Calculated properties

When bis(ethylcyclopentadienyl)ruthenium adsorbed on a full inhibitor layer of acetylacetone (enol) (bound by Hacac → C5H7O2* + ½ H2; 2.5 per nm²), less one molecule per cell, on clean (0001) surface of ruthenium (simulation cell cross-section 1.57 nm²) is calculated with r2SCAN+rVV10, the shortest distance from the molecule's H to the surface's Ru is 2.97 Å, the height of the precursor's Ru above the undisturbed layer's top heavy atom is 2.5 Å and the net Bader charge of the adsorbed molecule is -0.03 e.